First-principles data

Task: estimate the r2SCAN meta-GGA result for a neutral Li interstitial in Fr2LiInCl6 in Fm-3m (30-atom cell, from the pure elements).
Answer: formation energy E_f -0.31 eV